Simulation summary

1. interface of In$_{0.25}$Ga$_{0.75}$N with In$_{0.0625}$Al$_{0.3125}$Ga$_{0.625}$N, pseudomorphic on GaN(10$\bar{1}$0): HSE06 with spin–orbit coupling (remark: this method failed a lab check: barrier for holes) valence band step from In$_{0.0625}$Al$_{0.3125}$Ga$_{0.625}$N to In$_{0.25}$Ga$_{0.75}$N 0.254 eV
2. Sn(110) [I4$_1$/amd] on top of Co(0001) [P6$_3$/mmc], fit 2: r2SCAN+rVV10 work of separation per unit area 2.46 J m⁻², minimum distance across the interface d$_{min}$ 2.55 angstrom, work function of Sn minus that of Co -0.505 eV